DFT results

Q: What does HISS give for the (101) surface of FeCo3Ga2 in P4/mmm (8.1 Å film)?
A: The computed band gap is 0.00 eV.